DFT results

## Hg5Rh2As4 [P4/mnc]
HSE06 hybrid DFT results
calculated band gap: 0.00 eV